Calculated properties

crystal; space group; functional; remark; result
ordered InSe0.75S0.25; Pmn2_1; r2SCAN+rVV10; -; "in-plane me* 0.48 m0; density of states effective mass for electrons 0.56 m0; 300 K effective density of conduction-band states NC 1e+19 cm^-3; energy offset of the second conduction band from the first 0.52 eV; mh* 0.67 m0; in-plane effective mass of holes 0.64 m0"
ThPt2; I4/mmm; r2SCAN; metallic, and in good metals electrons carry most of the heat; "bulk/shear modulus ratio 2.40; longitudinal elastic wave velocity (vl) 3.89 km s⁻¹; S-wave velocity VS 2.02 km s⁻¹; vm 2.26 km s⁻¹; Debye temperature 243 K; minimum phonon thermal conductivity 0.58 W m⁻¹ K⁻¹"
alpha-iron(II) sulfate; -; HSE06; -; calculated electronic band gap 3.9 eV
Mg4Sn5 intermetallic; I4/mmm; r2SCAN; -; "average Bader charge of Mg 1.04 e; average Bader charge of Sn -0.83 e"